First-principles data

InGaZnO<sub>4</sub> quenched into the amorphous state at 270 K ps⁻¹, In atom (neighbours O at 2.05, 2.06, 2.12, 2.27 and 2.33 Å; nearest metal In at 3.28 Å; 6.58 Å from the defect) at an O vacancy holding one H (charge 0; as H on metal; the missing O was bonded to 2 In and 1 Zn; nearest metals In at 2.0 Å, Zn at 2.1 Å, In at 2.6 Å, Ga at 3.2 Å and Ga at 3.3 Å) by LAK on r²SCAN geometries (remark: not checked against measurements; a learned potential made the glass; it may ionize in a larger cell; the isotropic part lacks core polarization; this form is never the stable one in HSE06) => Fermi contact term for ¹¹⁵In 262 MHz, principal ¹¹⁵In hyperfine coupling constant of least magnitude 258 MHz, intermediate-magnitude principal value of the ¹¹⁵In hyperfine tensor 258 MHz, principal ¹¹⁵In hyperfine coupling constant of greatest magnitude 271 MHz
In-Ga-O in the amorphous phase (In:Ga at. ratio 1:2), Ga atom (neighbours O at 1.81, 1.87, 1.92, 2.08 and 2.08 Å; nearest metal In at 3.06 Å; 2.73 Å from the defect) at interstitial H (charge +1; as a hydroxyl; nearest metals In at 2.5 Å, In at 2.5 Å, In at 2.7 Å, Ga at 2.7 Å and Ga at 2.7 Å) by LAK on r²SCAN geometries (remark: such values missed their lab check; a learned potential made the glass) => C_Q(⁷¹Ga) 21.7 MHz, quadrupolar asymmetry parameter η<sub>Q</sub> 0.86
GaAlAs2 (P-4m2) with Cd on 3.12% of the Al sites (3.4×10²⁰ cm⁻³), ordered alloy, periodic array of neutral dopants, at the undoped r2SCAN lattice, no spin-orbit coupling by DFT (r2SCAN) (remark: not checked against measurements) => E<sub>c</sub>(Γ) − E<sub>CBM</sub> in the undoped host 0.074 eV, Δ(E<sub>Γ</sub> − E<sub>c</sub>) of the Γ conduction valley on doping -0.006 eV, E<sub>C</sub> at 0.94 of ΓM minus E<sub>CBM</sub> (undoped host) 0.304 eV, change upon doping in the energy offset from the CBM of the conduction valley at fractional position 0.94 on the path from Γ to M 0.011 eV
amorphous InGaZnO_x (In/Ga/Zn molar ratio 3/2/1), O atom (bonded to 2 In and 2 Ga; 2.76 Å from the defect) at an O vacancy holding two H (charge 0; as two H on metals; the missing O was bonded to 2 In and 2 Ga; nearest metals Ga at 1.6 Å, Ga at 1.9 Å, In at 2.9 Å, In at 3.4 Å and In at 3.5 Å) by DFT (r2SCAN) (remark: such values missed their lab check; a learned potential made the glass; includes a lasting rearrangement of the glass; the sign means little, as η is near 1) => ¹⁷O QCC (C_Q) 3.01 MHz, quadrupolar asymmetry parameter η<sub>Q</sub> 0.91
the reaction SiCl4* → SiCl3* + Cl* on Si-terminated NiSi2(111) precovered with 1.7 PF3 per nm², 1.15 nm² cell by rev-vdW-DF2 (remark: this method missed its lab check on clean surfaces' barriers; only an estimate, as no saddle converged) => energy barrier for the surface reaction from the adsorbed initial state 0.47 eV, change in transition-state energy from the clean surface, with both energies relative to the gas -0.20 eV
a-SiOCN containing 11 at.% H (Si<sub>40</sub>O<sub>40</sub>N<sub>18</sub>C<sub>10</sub>H<sub>14</sub> cell), reaction Si-N + H2S → Si-SH + H-N of one molecule with one Si-N bond, at one 1.74 Å bond picked for a low transition state, with the attacked Si bonded to 1 O, 1 N and 2 C, and the leaving N to 1 H and 2 Si at angles of 113° and 121° to the bond, with the molecule beside it, before it reacts by r²SCAN+rVV10 (remark: the glass is a bond-switching model) => net Bader charge of the silicon atom under attack 2.98 e, net atomic charge of the leaving N from Bader analysis -1.97 e, Bader charge on the S atom of the molecule 0.08 e, QTAIM charge of the transferred H atom -0.03 e
gaseous SeOF3, name: trifluorooxoselenium by binary-encounter-Bethe (BEB) theory on G0W0 levels//ωB97X-D3(BJ) (remark: not checked against measurements) => electron energy at which the ionization cross section peaks 108 eV
H<sub>3</sub>PO<sub>4</sub>-assisted hydrolysis of the Ge–Ge bond in the germanium cluster model GeH<sub>2</sub>(OH)-GeH<sub>3</sub> in aqueous solution, direct mechanism with no adduct intermediate, 3 additional explicit waters, etchant concentration 1 mol/L by ωB97M-V/SMD//B3LYP-D4 (remark: this method missed its lab check; ωB97M-V's barriers for Ge and SiGe are far above those from measured etch rates) => electronic part (gas phase) of the Gibbs activation barrier at 25 °C 139.9 kJ/mol, solvation part of ΔG<sub>act</sub> (continuum model, T = 25 °C) -37.2 kJ/mol, zero-point energy contribution to the Gibbs free energy of activation at 25 °C 0.2 kJ/mol, ΔH<sub>therm</sub> contribution to ΔG‡(25 °C) -0.7 kJ/mol, −TΔS‡ at 25 °C 52.2 kJ/mol
amorphous InGaZnO_x (In/Ga/Zn molar ratio 1/3/2), Ga atom (bonded to 5 O; 3.41 Å from the defect) at an O vacancy holding one H (charge +1; as H on metal; the missing O was bonded to 1 Ga and 3 Zn; nearest metals Zn at 1.9 Å, Zn at 1.9 Å, Ga at 2.4 Å, Zn at 3.0 Å and Ga at 3.4 Å) by DFT (r2SCAN) (remark: not checked against measurements; a learned potential made the glass; without the cell's charged background, about 0.2 eV higher per unit of positive charge; with the core hole its sign may differ) => Ga 1s XPS binding energy shift (initial-state approximation) referenced to the mean of all Ga sites in the defect-free film 0.07 eV, initial-state Ga 1s core-level shift (CLS) from the same atom's binding energy in the pristine structure 0.21 eV
(Fe_MoV_Te) pair in suspended monolayer 2H-MoTe<sub>2</sub> by r²SCAN+rVV10 (remark: a lower bound, as the guest's own compounds aren't counted; not checked against measurements) => ΔE<sub>f</sub>, neutral charge state, Mo-rich, Fe supplied by bcc Fe 3.10 eV, ΔE<sub>f</sub>, neutral charge state, Te-rich, Fe supplied by bcc Fe 2.77 eV
amorphous InGaZnO_x (In/Ga/Zn molar ratio 2/3/1), In atom (with a share of the trapped electrons; neighbours O at 2.10, 2.10 and 2.10 Å; nearest metal In at 2.83 Å; 2.84 Å from the defect) at interstitial H (charge -1; as a hydroxyl; nearest metals In at 2.6 Å, Ga at 2.6 Å, In at 2.7 Å, Ga at 2.8 Å and In at 2.8 Å) by r²SCAN ΔSCF (remark: not checked against measurements; a learned potential made the glass; metals trap two of the electrons, and in HSE06 such forms are almost never as stable as charge +1; includes a lasting rearrangement of the glass; without the cell's charged background, about 0.2 eV higher per unit of positive charge) => In 3d core-level binding energy shift relative to the In average in the defect-free film -0.41 eV
CH2 adsorbed on Si-terminated PtSi(011) (axes b < a < c) precovered with 3.8 CH3 per nm², 1.58 nm² cell by rev-vdW-DF2 (remark: this method missed its lab check on clean surfaces; an adsorbed state may be short-lived) => weakening of adsorption relative to the clean surface (positive if weaker) -0.05 eV
hydroxylated monoclinic HfO<sub>2</sub>(-111) with 2.3 terminal OH and 2.3 bridging OH per nm², after 4.6 exchanges per nm² of OH for Cl, one impact of a neutral 25 eV Ar atom, 0° off-normal, 0 K slab, initial line of flight 0.71 Å from Cl (1.5 Å above z = 0) and 0.86 Å from Hf (0.8 Å below), depth z positive into the slab from the outermost host atom by r²SCAN molecular dynamics (remark: one trajectory, not a mean) => potential energy gain after 38.7 fs 11.27 eV, potential energy gain after 50.7 fs 8.79 eV, potential energy gain after 78.4 fs 9.13 eV, potential energy gain after 107.6 fs 12.11 eV, potential energy gain after 151.7 fs 11.19 eV, potential energy gain after 179.3 fs 10.15 eV
hydroxyl-covered (0001) face of alpha-Al<sub>2</sub>O<sub>3</sub> bearing 15.3 bridged OH groups per square nanometre, O atom (in Cl2OV; bonded to V; accepting an H bond from O) of the adsorbed product of the step O-H* + VOCl3 → O-VOCl2* + HCl, coverage = 0.73/nm2 by HSE06 ΔSCF on r²SCAN+rVV10 geometries (remark: not checked against measurements; the product may have lower forms; less sure, as electrons probably drifted into a level that the hole pulls down) => O 1s binding energy shift relative to O bonded to V in gas-phase VOCl<sub>3</sub> -3.46 eV
CH3 adsorbed on Al-terminated Al3Ta(110) precovered with 9.3 C per nm², 1.4 nm² cell by rev-vdW-DF2 (remark: the surface itself rearranges; the layer rearranges into a lower form than its reference; the layer has a lower arrangement that the search missed; the search may have missed a lower arrangement of the layer; may include a further rebuilding of the surface) => ΔWF on adsorption -0.08 eV, upper end of the adsorbate's harmonic vibrational spectrum 2992 cm-1
hydroxylated m-ZrO<sub>2</sub>(001) [7.5 bridging OH nm⁻², 5.6 OH nm⁻² → F], simulation cell with a 1.07 nm² cross-section parallel to the surface by RPBE//r²SCAN+rVV10 => vacuum potential energy step change from the unmodified surface, relative to the deep-slab potential 0.83 eV
amorphous Ga-Zn oxide (Ga:Zn = 1:5), Ga atom (bonded to 4 O; 3.21 Å from the defect) at interstitial H (charge +1; as a hydroxyl; nearest metals Zn at 2.4 Å, Zn at 2.5 Å, Zn at 2.5 Å, Zn at 2.6 Å and Zn at 2.8 Å) by DFT (r2SCAN) (remark: such values missed their lab check; a learned potential made the glass; includes a lasting rearrangement of the glass) => C_Q(⁷¹Ga) -16.1 MHz, quadrupolar asymmetry parameter η<sub>Q</sub> 0.49
atomic H adsorbed on Al-terminated θ-CuAl2(001) precovered with 2.2 Me-amd per nm², 1.83 nm² cell, Me-amd: N,N'-dimethylacetamidinate by optB88-vdW//rev-vdW-DF2 (remark: the same calculation in rev-vdW-DF2 missed its lab check on clean surfaces; the layer has a lower arrangement that the search missed; the clean surface's cell may differ in width) => weakening of adsorption relative to the clean surface (positive if weaker) -0.19 eV
substrate-free ZrO<sub>2</sub> film 6 cation layers thick, cut parallel to the (-111) plane of the monoclinic P21/c crystal, 2 H<sub>2</sub>O on each face, 2 Y_Zr + 1 V_O per 44 Å² cell, dopants in the surface cation layer by PBEsol on r²SCAN+rVV10 geometries (remark: not checked against measurements) => dissolution energy of bixbyite Y<sub>2</sub>O<sub>3</sub> with displaced host cations forming monoclinic ZrO<sub>2</sub> -0.169 eV per Y
Si(111) carrying a monolayer of CH<sub>3</sub>, one on every top Si, one impact of a neutral 50 eV Ar atom, incident along the normal, on a line that passes 1.03 Å from H 2.3 Å above the top and 1.30 Å from H 2.3 Å above the top, slab at 0 K by r²SCAN molecular dynamics (remark: one trajectory, not a mean) => shortest distance reached between the projectile and any carbon atom 2.03 Å, shortest distance reached between the projectile and any hydrogen atom 1.53 Å, shortest distance reached between the projectile and any silicon atom 1.52 Å, largest kinetic energy acquired by a recoiling Si atom of the target 11.96 eV, largest kinetic energy acquired by a recoiling C atom of the target 3.44 eV, largest kinetic energy acquired by a recoiling H atom of the target 1.61 eV
N<sub>2</sub>H<sub>4</sub>(ads) → NH<sub>2</sub>NH(ads) + H(ads) on Mo(110) at a CO precoverage of 12.5 nm⁻², 1.12 nm² of surface per periodic cell by harmonic transition-state theory on RPBE//rev-vdW-DF2 (remark: any barrier to entering the layer is left out) => decadic logarithm of the reactive sticking coefficient at 300 °C in the absence of blocking by the layer -18.2
near-interfacial C_i defect in an a-Al<sub>2</sub>O<sub>3</sub>/a-InGaZn<sub>4</sub>O<sub>7</sub> stack, 2.0 Å into the amorphous Al2O3 from interface 2, bonded to 1 Al + 2 O at charge +2, bonded to 2 Al + 1 O at charge 0, Fermi level at the VBM of amorphous InGaZn4O7, against graphite by HISS (remark: one site in one model; not checked against measurements) => formation energy, charge state 0 5.51 eV
cubic Cu (Fm-3m), Co-P pair (Co on Cu's site and P on Cu's site), supercell of 108 sites, pair distance 2.44 Å, ideal sites 2.53 Å apart, 4 shared host neighbours by DFT (r2SCAN) (remark: this method missed its lab check on indium's pairs in Cu and Ag; a lower filling of the d orbitals may be missing) => binding energy E<sub>b</sub> (positive values indicate an attractive interaction) -0.004 eV
fcc Al Σ5 (210)[001] symmetric tilt grain boundary with Mg segregant, boundary loaded with 1.12 solute atoms per nm² by RPBE (remark: the same calculation in r2SCAN missed its lab check) => impurity segregation energy at its preferred segregation site, relative to its preferred site in bulk aluminum (negative if bound) -0.34 eV